## pristine Ta(110) compared with an amorphous Si$_{3}$N$_{4}$ surface carrying 4.3 NH$_{2}$ and 4.3 NH groups per nm², initial uptake of MoF6 with no inhibitor, p$_{precursor}$ = 10 Pa
transition-state theory on r²SCAN+rVV10 (no better than guessing on published processes) results
remark: this method missed its lab check on sticking probabilities; first steps on ideal surfaces, not a film's selectivity; one patch of a glass that a learned potential made; the slab has a lower form; this approach missed its lab check on selectivity; uptake on Ta(110) may be too high
log10 of the uptake rate on Ta(110) over that on Si3N4 (250 °C): 0.2
log10 of the uptake rate on Ta(110) over that on Si3N4 (400 °C): 1.0
log10 of the uptake rate on Ta(110) over that on Si3N4 (550 °C): 1.7